First-principles data

DFT-r2SCAN predicts that CdCu2S3SeSi in Cm has a splitting between the lowest and next conduction bands at the conduction band minimum of 0.92 eV, a smallest energy separation to the next band among states near the valence band maximum of 0.00 eV, a minimum eigenvalue of the hole effective-mass tensor of 0.90 m_e, a highest hole effective mass in any crystal direction of 1.50 m_e, an absolute VBM offset between spin channels of 0.00 eV and a splitting between the top two valence bands at the VBM of 0.01 eV.